## interstitial O in amorphous In-Ga-Zn oxide (In:Ga:Zn = 1:4:1), charge 0, as a peroxide ion, with O bonded to Ga at 2.03 Å, Ga at 2.10 Å, and O bonded to Zn at 2.03 Å, In at 2.17 Å, In at 2.25 Å
r²SCAN results
remark: a learned potential made the glass
O-O bond length: 1.466 Å
highest harmonic wavenumber of the defect's atoms, with the host held: 928 cm-1
mean Bader charge of that O: -0.72 e

## interstitial O$_2$ in low-density a-InGaZnO$_4$ (4.75 g/cm³), charge 0, as a triplet O2 molecule, with O bonded to no metal, and O bonded to Zn at 2.49 Å
r²SCAN results
remark: a learned potential made the glass
O-O bond length: 1.208 Å
highest harmonic wavenumber of the defect's atoms, with the host held: 1582 cm-1
mean Bader charge of that O: -0.01 e

## interstitial oxygen in amorphous indium gallium zinc oxide (In:Ga:Zn = 1:1:2), charge 0, as a peroxide ion, with O bonded to Ga at 1.90 Å, In at 2.47 Å, and O bonded to Ga at 1.89 Å, Zn at 2.03 Å
r²SCAN results
remark: a learned potential made the glass
O-O bond length: 1.483 Å
highest harmonic wavenumber of the defect's atoms, with the host held: 891 cm-1
mean Bader charge of that O: -0.72 e

## O_i defect in amorphous In-Ga oxide, cation ratio In:Ga = 1:1, charge 0, as a peroxide ion, with O bonded to Ga at 1.92 Å, Ga at 2.08 Å, In at 2.56 Å, and O bonded to Ga at 2.07 Å, In at 2.12 Å
r²SCAN results
remark: a learned potential made the glass
O-O bond length: 1.519 Å
highest harmonic wavenumber of the defect's atoms, with the host held: 856 cm-1
mean Bader charge of that O: -0.71 e

## an interstitial O2 molecule in amorphous In-Zn oxide (In:Zn = 1:3), charge -1, as a superoxide ion, with O bonded to Zn at 2.15 Å, Zn at 2.31 Å, and O bonded to Zn at 2.06 Å, Zn at 2.21 Å
r²SCAN results
remark: a learned potential made the glass
O-O bond length: 1.346 Å
highest harmonic wavenumber of the defect's atoms, with the host held: 1072 cm-1
mean Bader charge of that O: -0.42 e